Simulation summary

crystal & space group & system & lab value & theory & remark & result \\
\hline
orthorhombic ZrTa₂HfSi₄ & No. 25 & ε_biax = +1% in the (001) plane & - & SevenNet-l3i5 (machine-learned potential) & doubtful: it relaxed to a cell whose proportions differ from the given one's by over 8% & E(ε) − E(0) 1.753 meV/atom; average in-plane normal stress (+ tensile, − compressive) 1.577 GPa \\
hexagonal aluminium nitride & No. 194 & - & AlN (graphite-like (g-AlN), P63/mmc): a = 3.08 Å (film, few-monolayer epitaxial layer on nitrided Si(111)); AlN (wurtzite, P63mc): density 3.26 g/cm³ (300 K) & r2SCAN+rVV10 & - & ρ 2.230 g/cm3; average distance from each atom to its closest neighbor 1.792 Å; lattice parameter a 3.104 Å; unit-cell edge length c 7.317 Å; mean distance between the aluminum site and the 3 closest atoms 1.792 Å \\
monoclinic SnTiS₄ & No. 7 & - & - & SevenNet-l3i5 (machine-learned potential) & - & formation enthalpy -0.63 eV per atom \\
rhombohedral Hf₂InSc₂N₅ & No. 166 & uniaxial strain ε = +2% along [112̄0] & - & PBE & - & E(ε) − E(0) 4.785 meV/atom; axial stress under uniaxial loading (tensile positive) 5.883 GPa \\
cubic Co₄CdMgO₈ & No. 216 & ε_biax = -1.5% in the (110) plane & - & CHGNet 0.3.0 (machine-learned potential) & - & E(ε) − E(0) 1.814 meV/atom; average in-plane normal stress (+ tensile, − compressive) -1.820 GPa \\
diantimony tritelluride & - & sheet & - & HSE03 & - & ionization potential 5.20 eV \\
Cs2TlNiF6 & Fm-3m & - & - & PET-OMat-S (machine-learned potential) & - & longitudinal sound speed in the polycrystalline material 3.655 km s⁻¹; transverse elastic wave velocity in the polycrystal 1.972 km s⁻¹; Debye temperature (elastic) 248.7 K \\
Pb5Sn2S5Se2 & R3m & - & - & PBE & - & cell volume per atom 27.3 Å3/atom \\
SbInSe₂Te & - & sheet & - & PBEsol & - & computed VBM–CBM gap 0.00 eV \\
trigonal Mo₃WSeTe₇ & No. 156 & - & - & rev-vdW-DF2 & - & harmonic mean of the directional hole effective masses 1.580 mₑ \\
monoclinic PbAg₄SrO₄ & No. 5 & - & - & HSE06 & - & computed E_g (direct) 3.045 eV \\
PtZrS₄ & - & sheet & - & PET-OMat-S (machine-learned potential) & without LO-TO splitting & highest optical phonon frequency at Γ 325 cm-1 \\